DFT results

With LC-ωPBE-D3(BJ)/SMD//B3LYP-D4, we obtain for the aqueous cleavage of the Hf-N bond of Hf(NH2)3-NHHf(NH2)3 (a cluster model of a nitrogen-rich nitride of Hf) by H2O2 (keeping its O-O bond) (3 further explicit waters, etchant at 1 mol/L, a path on which the metal first binds the new group) (remark: this method missed its lab check; includes the metal's uptake of water; the metal may hold too few waters; forms with a further bridge, which can be much lower, were left out) a G(TS2) − G(separated reactants) for H transfer at 25 °C of -438.1 kJ mol⁻¹. With LC-ωPBE-D3(BJ)/SMD//B3LYP-D4, we obtain for the aqueous cleavage of the Si-N bond of Si(OH)3-NHSiH3 (a cluster model of silicon nitride) by water (4 further explicit waters, in pure water, associative path) (remark: this method missed its lab check; in ωB97M-V/SMD it lies below a neighboring minimum, so is no barrier from that side) a G(TS2) − G(separated reactants) for H transfer at 25 °C of 82.2 kJ mol⁻¹ and a Gibbs free energy of TS3 (2 H transfers) relative to the separated reactants at 25 °C of 78.1 kJ mol⁻¹.